DFT results

1. Mo at a Ni site of the [11̄0] Σ9 (221) symmetric tilt grain boundary in NiAl with the CsCl structure, 1 solute atom per 0.74 nm²: RPBE (remark: not checked against measurements) segregation energy from a substitutional site in bulk NiAl (negative if bound) (most stable site) -0.40 eV